potassium β-alumina (KAl11O17), (0001) facet by r²SCAN -> valence band maximum below the vacuum level 4.29 eV
orthorhombic Al1 O6 Pd2 (Pbcn) by r²SCAN (remark: the magnetic order is undecided) -> net spin moment 0.11 Bohr magnetons per atom
tetragonal Ac2 Cu1 Li1 O2 Se2 (P-4m2) by r²SCAN -> mean atomic volume 19.8 A^3/atom
cubic Bi4 S12 Si3 (I-43d) by r2SCAN+rVV10 -> net spin moment 0.00 Bohr magnetons per atom
tetragonal magnesium germanium arsenide (I-42d) by r²SCAN -> net spin moment 0.00 Bohr magnetons per atom
SrIn2Ta2O7 (I4/mmm) by r2SCAN+rVV10 -> density ρ 6.52 g/cm^3, E_coh per atom 6.27 eV per atom, total DOS at the Fermi energy 0.059 per eV per atom
triclinic Al5 Bi1 La12 Mg3 Se27 (P1) by HSE06 -> bandgap calculated with spin–orbit coupling (SOC) 1.83 eV
orthorhombic Cu1 Sc2 Si1 (Pmc21) by r²SCAN -> density ρ 4.14 g/cm^3, signed distance to the hull of all other phases (positive above) 42 meV/atom, E_coh per atom 4.72 eV per atom, total DOS at the Fermi energy 0.61 per eV per atom
tetragonal lithium indium selenide (I41/amd) by r²SCAN -> mean atomic volume 22.0 A^3/atom
La2SmO4I (P4/mmm) by r²SCAN -> density ρ 6.32 g/cm^3
hexagonal Ni2 Si1 Ta1 (P63/mmc) by PBEsol -> density ρ 10.75 g/cm^3, signed distance to the hull of all other phases (positive above) 84 meV/atom, total DOS at the Fermi energy 0.69 per eV per atom
monoclinic Ge2 Mo1 O6(320) surface (P21/c) by r2SCAN+U -> surface energy per unit area 1.17 J m-2